Calculated properties

With RPBE//r2SCAN+rVV10, we obtain for the reaction HfBr* + 3 Cl* → Hf vacancy + HfCl3Br(g) at a top Hf atom (originally bonded to 4 O and 3 Cl) on chlorinated monoclinic HfO2(-111), with 9.2 Cl per nm² (1.31 nm² cell) (remark: not checked against measurements; includes the strain of a crowded layer; may include a rearrangement of the surface) an etch product desorption energy of -0.64 eV.
With HSE06-D3(BJ)//r2SCAN+rVV10, we obtain for the reaction Al(NMe2)2* + F* → Al vacancy + AlF(NMe2)2(g) at a top Al atom (originally bonded to 5 F) on α-AlF3(01-12) at its fivefold-coordinated site (cell area 1.92 nm²) (remark: not checked against measurements; a state may be metastable) an etch product desorption energy of 4.30 eV.